Calculated properties

compound; space group; case; theory; mean atomic volume [Å3/atom]
P4TlY3Zn; P-43m; ε_biax = +1.6% in the (001) plane; WC; 29.6